DFT results

TaNb2Mo2Rh (I4mm) (at 12 GPa) was studied in PBEsol, where its min. optical phonon freq. at Γ (imag. as negative) equals 79.85 1/cm.

Within PBEsol, LaAu5F8 (I-4m2) (on the lattice of LaAg5F8) is found to have a min. optical phonon freq. at Γ (imag. as negative) of -135.2 1/cm.